{"compound": "CuAlF6", "space_group": "P-3", "method": "PBEsol+DMFT", "computed VBM–CBM gap [eV]": 4.4}
{"compound": "Ir2Sn2SeS", "space_group": "Pc", "system": "-1.2% biaxial strain in the (010) plane", "method": "DFT (r2SCAN)", "total energy per atom referenced to zero strain [meV atom⁻¹]": 5.104, "average of the two in-plane principal stresses (tension taken as positive) [GPa]": -3.531}
{"compound": "ordered Cd0.75Zn0.25Te", "space_group": "P-43m", "method": "MS-PBEl", "computed VBM–CBM gap [eV]": 1.0}
{"compound": "Zr3Ti3CN2", "space_group": "P31m", "method": "BEEF-vdW", "D(E) averaged from about 0.2 eV below to about 0.2 eV above E_F [states/eV per atom]": 0.980, "degree of spin polarisation around E_F [%]": 8.27, "largest atomic spin magnetic moment [μ_B]": 0.128}
{"compound": "VW", "space_group": "R-3m", "method": "MS-B86bl", "volume [Å³ per atom]": 15}
{"compound": "In4B3P6Sb", "space_group": "R3m", "method": "DFT-PBEsol", "volume [Å³ per atom]": 20}
{"compound": "ZnSe", "space_group": "P42/mnm", "method": "GLLB-SC", "conduction-band effective mass [m_e]": 0.13, "measured": "ZnSe (cubic, F-43m): electron mass = 0.16 m_e"}
{"compound": "AlAsSSe3", "space_group": "P1", "method": "DFT-PBEsol", "formation energy [eV/atom]": -0.3}
{"compound": "CoRu6", "space_group": "R-3m", "method": "MACE-MPA-0 (machine-learned potential)", "bulk modulus [GPa]": 290}
{"compound": "RhCo3", "space_group": "Imm2", "method": "hybrid DFT (HSE06)", "total magnetic moment per atom [μ_B/atom]": 1.7}
{"compound": "FeCoCl3I", "space_group": "P1", "system": "lattice fixed to that of CuCoCl3I", "method": "hybrid DFT (HSE06)", "total magnetic moment per atom [μ_B/atom]": 1.2}
{"compound": "ZnTe", "space_group": "Pnma", "system": "at a pressure of 1 GPa", "method": "DFT-PBEsol", "conduction-band effective mass [m_e]": 0.19, "measured": "ZnTe (F-43m) at ambient pressure: electron mass = 0.12 m_e (average weighted mass)"}
{"compound": "Ta2FeIr2CoAl2", "space_group": "P-4m2", "method": "DFT (r2SCAN)", "D(E) averaged from about 0.2 eV below to about 0.2 eV above E_F [states/eV per atom]": 0.331, "degree of spin polarisation around E_F [%]": 97.88, "largest atomic spin magnetic moment [μ_B]": 1.553}
{"compound": "BaVCoP2", "space_group": "I-4m2", "method": "DFT-PBEsol", "density [g/cc]": 5.611, "average nearest-neighbor distance [Å]": 2.484, "lattice parameter along the a axis [Å]": 3.812, "c [Å]": 12.59, "⟨d_NN⟩ (Ba site, 20-fold coordination) [Å]": 3.552}
{"compound": "Bi2SbTe3", "space_group": "P-3m1", "method": "r2SCAN+D3(BJ)", "formation energy [eV/atom]": -0.2}
{"compound": "RbAg3I6", "space_group": "Cmmm", "system": "at 1.5 GPa", "method": "DFT-PBEsol", "volume [Å³ per atom]": 34}
{"compound": "WSi8", "space_group": "I4/mmm", "method": "DFT-PBEsol", "lowest optical-branch frequency at the BZ center (negative for an imaginary mode) [1/cm]": -140.7}
{"compound": "Ag4IrCu3", "space_group": "C2/m", "method": "vdW-DF-cx", "remark": "doubtful: it includes the strain energy of another functional's geometry", "formation energy [eV/atom]": 0.2}
{"compound": "ZrW2CrN2", "space_group": "P4mm", "method": "RPA@r2SCAN", "formation energy [eV/atom]": -0.6}
{"compound": "rock-salt YN", "space_group": "Fm-3m", "system": "-0.8% biaxial strain in the (110) plane", "method": "DFT (r2SCAN)", "total energy per atom referenced to zero strain [meV atom⁻¹]": 2.446, "average of the two in-plane principal stresses (tension taken as positive) [GPa]": -3.162}
{"compound": "ordered Mg0.5Cd0.5Ag", "space_group": "P4/mmm", "method": "HISS", "remark": "doubtful", "Fermi velocity averaged over the Fermi surface [10⁵ m/s]": 12.83}
{"compound": "Fe3Ni", "space_group": "Immm", "system": "lattice fixed to that of Fe3Pt", "method": "DFT-PBEsol", "orbital moment m_orb of the most strongly magnetic element [μ_B]": 0.056}
{"compound": "Ti2PdS6", "space_group": "P-1", "method": "DFT (LDA)", "remark": "doubtful: the gap is so narrow that the bands may be inverted", "conduction-band effective mass [m_e]": 0.30}
{"compound": "C5H5ClIAs", "space_group": "P21/m", "system": "at 3 GPa", "method": "r2SCAN+D3(BJ)", "volume [Å³ per atom]": 13}